Calculated properties

* Sn3Si7 (R3m): LDA lowest zone-centre optic mode frequency (negative when imaginary) 46.81 1/cm
* InAlSb2 (P3m1), on the lattice of GaAlSb2: PW91 calculated E_gap 0.7 eV